DFT results

We ran r2SCAN on O9P2Ti2 (space group C2/m, #12) and found that its B/G is 1.63, its longitudinal speed of sound is 7.51 km/s, its transverse elastic wave velocity vt is 4.36 km/s, its average elastic wave velocity vm is 4.84 km/s, its T_Debye is 639 K and its amorphous limit of the lattice thermal conductivity is 1.8 W/m·K. We ran r2SCAN on Bi2FeNb4 (space group I4/mcm, #140) (remark: metallic, and in good metals electrons carry most of the heat) and found that its B/G is 1.86, its longitudinal speed of sound is 4.36 km/s, its transverse elastic wave velocity vt is 2.44 km/s, its average elastic wave velocity vm is 2.72 km/s, its T_Debye is 297 K and its amorphous limit of the lattice thermal conductivity is 0.69 W/m·K. We ran r2SCAN on CrFePt6 (space group P4/mmm, #123) (remark: metallic, and in good metals electrons carry most of the heat) and found that its B/G is 2.56, its longitudinal speed of sound is 4.51 km/s, its transverse elastic wave velocity vt is 2.29 km/s, its average elastic wave velocity vm is 2.56 km/s, its T_Debye is 311 K and its amorphous limit of the lattice thermal conductivity is 0.84 W/m·K. When Sr2LaMoO6 (space group P21/c) is calculated with r²SCAN+U, the B/G is 2.43, the longitudinal speed of sound is 5.95 km/s, the transverse elastic wave velocity vt is 3.07 km/s, the average elastic wave velocity vm is 3.43 km/s, the T_Debye is 415 K and the amorphous limit of the lattice thermal conductivity is 1.1 W/m·K. When Bi2In2Sn (space group C2/m, #12) is calculated with r²SCAN+rVV10 (remark: metallic, and in good metals electrons carry most of the heat), the B/G is 6.00, the longitudinal speed of sound is 2.55 km/s, the transverse elastic wave velocity vt is 0.94 km/s, the average elastic wave velocity vm is 1.07 km/s, the T_Debye is 103 K and the amorphous limit of the lattice thermal conductivity is 0.26 W/m·K. When ScRhAl (space group Imma) is calculated with r2SCAN (remark: metallic, and in good metals electrons carry most of the heat), the B/G is 2.11, the longitudinal speed of sound is 6.25 km/s, the transverse elastic wave velocity vt is 3.37 km/s, the average elastic wave velocity vm is 3.76 km/s, the T_Debye is 439 K and the amorphous limit of the lattice thermal conductivity is 1.1 W/m·K. We ran r2SCAN on Ba5InAl5 (space group P-6m2) (remark: metallic, and in good metals electrons carry most of the heat) and found that its B/G is 1.61, its longitudinal speed of sound is 3.49 km/s, its transverse elastic wave velocity vt is 2.04 km/s, its average elastic wave velocity vm is 2.26 km/s, its T_Debye is 210 K and its amorphous limit of the lattice thermal conductivity is 0.41 W/m·K. When NiO4Te (space group P2/m, #10) is calculated with r²SCAN+U+rVV10, the B/G is 1.54, the longitudinal speed of sound is 4.81 km/s, the transverse elastic wave velocity vt is 2.84 km/s, the average elastic wave velocity vm is 3.14 km/s, the T_Debye is 410 K and the amorphous limit of the lattice thermal conductivity is 1.1 W/m·K. When BaCa2Ge4 (space group Immm) is calculated with r2SCAN (remark: metallic, and in good metals electrons carry most of the heat), the B/G is 1.46, the longitudinal speed of sound is 4.38 km/s, the transverse elastic wave velocity vt is 2.62 km/s, the average elastic wave velocity vm is 2.90 km/s, the T_Debye is 290 K and the amorphous limit of the lattice thermal conductivity is 0.61 W/m·K. When Ag2TeO4 (space group C2/m) is calculated with r2SCAN, the B/G is 3.62, the longitudinal speed of sound is 4.53 km/s, the transverse elastic wave velocity vt is 2.04 km/s, the average elastic wave velocity vm is 2.30 km/s, the T_Debye is 287 K and the amorphous limit of the lattice thermal conductivity is 0.85 W/m·K. When BaCuP (space group P-6m2, #187) is calculated with r2SCAN, the B/G is 1.53, the longitudinal speed of sound is 4.64 km/s, the transverse elastic wave velocity vt is 2.74 km/s, the average elastic wave velocity vm is 3.04 km/s, the T_Debye is 317 K and the amorphous limit of the lattice thermal conductivity is 0.69 W/m·K. When silver metaborate (AgBO2) (space group C2/c, #15) is calculated with r²SCAN+rVV10, the B/G is 3.55, the longitudinal speed of sound is 4.96 km/s, the transverse elastic wave velocity vt is 2.24 km/s, the average elastic wave velocity vm is 2.53 km/s, the T_Debye is 329 K and the amorphous limit of the lattice thermal conductivity is 1.0 W/m·K. When Ba2MgSn (space group Fm-3m, #225) is calculated with r2SCAN (remark: metallic, and in good metals electrons carry most of the heat), the B/G is 1.56, the longitudinal speed of sound is 3.16 km/s, the transverse elastic wave velocity vt is 1.86 km/s, the average elastic wave velocity vm is 2.06 km/s, the T_Debye is 181 K and the amorphous limit of the lattice thermal conductivity is 0.33 W/m·K. We ran r²SCAN+U on Rb2UBr6 (space group P21/c) and found that its B/G is 2.65, its longitudinal speed of sound is 1.60 km/s, its transverse elastic wave velocity vt is 0.80 km/s, its average elastic wave velocity vm is 0.90 km/s, its T_Debye is 79 K and its amorphous limit of the lattice thermal conductivity is 0.15 W/m·K. When NdOsSi3 (space group I4mm, #107) is calculated with r2SCAN (remark: metallic, and in good metals electrons carry most of the heat), the B/G is 1.88, the longitudinal speed of sound is 5.33 km/s, the transverse elastic wave velocity vt is 2.97 km/s, the average elastic wave velocity vm is 3.31 km/s, the T_Debye is 377 K and the amorphous limit of the lattice thermal conductivity is 0.92 W/m·K. We ran r2SCAN on ScHf2Ni4Ge4 (space group Immm) (remark: metallic, and in good metals electrons carry most of the heat) and found that its B/G is 1.71, its longitudinal speed of sound is 5.50 km/s, its transverse elastic wave velocity vt is 3.15 km/s, its average elastic wave velocity vm is 3.50 km/s, its T_Debye is 425 K and its amorphous limit of the lattice thermal conductivity is 1.1 W/m·K.